Calculations on MnTeCl6 [C2/m] with r²SCAN+U+rVV10 yield an electron density of states mass of 3.4 m_e, an effective density of conduction states at 300 K of 1.6e+20 per cm³, a distance to the next conduction band of its spin of 0.08 eV, a hole mass of 2.7 m_e, a hole density of states mass of 7.8 m_e and an effective density of valence states at 300 K of 5.4e+20 per cm³.
With r2SCAN, we obtain for B₂Ni₈Si [C2/m] an elastic constant (C46) of -24.6 GPa.
Calculations on Au₁₀SrZn₂ [Fmmm] with r2SCAN yield a mean Bader basin volume (Sr) of 17.9 Å³, a mean Bader basin volume (Au) of 20.3 Å³ and a mean Bader basin volume (Zn) of 11.3 Å³.
With r2SCAN, we obtain for Ni2RhPt3 [P4/mmm] an interband ε2 (0.5 eV) of 98, an interband ε2 (0.75 eV) of 59, an interband ε2 (1 eV) of 48, an interband ε2 (1.25 eV) of 40, an interband ε2 (1.5 eV) of 34 and an interband ε2 (2 eV) of 23.
With r2SCAN, we obtain for ScFeZn11 [C2/m] a largest spin moment within a sphere of 2.63 μB.
Calculations on NbFe9Al2 [P4/mmm] with r2SCAN yield an electrons per atom (filled shells, Nb 4d) of 4.4, a band centre from the Fermi level (filled shells, Nb 4d) of -3.23 eV, an electrons per atom (filled shells, Fe 3d) of 6.8, a band centre from the Fermi level (filled shells, Fe 3d) of -2.71 eV, an electrons per atom (filled shells, Al 3p) of 2.6 and a band centre from the Fermi level (filled shells, Al 3p) of -4.06 eV.
Calculations on I₄PuTi [C2/m] with r²SCAN+U+rVV10 yield a net moment of 1.3 μB per atom.
Calculations on O₈Sr₂Zr₃ [C2/m] with HSE06 yield a computed least direct gap of 5.69 eV and a computed band gap with spin-orbit coupling of 5.51 eV.